DFT results

| Crystal | Space group | Theory | Result |
|---|---|---|---|
| BaGe3 (barium germanide) | P6_3/mmc | r2SCAN meta-GGA | spectral width of the hyperbolic region 1.47 eV; chroma 1; lightness in CIE L*a*b* colour space 78; redness (a*) -1; CIE b* -1; minimum plasma energy over polarizations 2.53 eV |
| Sr3SbAs | R-3 | r²SCAN with independent particles and r²SCAN's gap, at long wavelengths | zero-frequency birefringence at the independent-particle level 0.085; index of refraction n(λ → ∞) at the independent-particle level 2.69 |